Computed values

[WO(OH)2(H2O)3]2+ in water (singlet state, distorted octahedral geometry) was studied in ωB97M-V/SMD//B3LYP-D4 with no outer waters, where its Wiberg index of the tungsten–oxo bond equals 1.96, its WBI_min(W–OH) equals 1.05, its max. WBI(W–OH) equals 1.06, its lowest Wiberg index between tungsten and an aqua ligand equals 0.27 and its W–H₂O Wiberg bond order (highest value) equals 0.40.